Simulation summary

We ran HSE06 with independent particles on Ag2CdGeO4 (Pmn21) (wavelength: 1000) and found that its optical absorption coefficient at 1000 nm (HSE06 bands) is 0 per μm and its independent-particle optical dielectric constant from the HSE06 band structure is 3.91.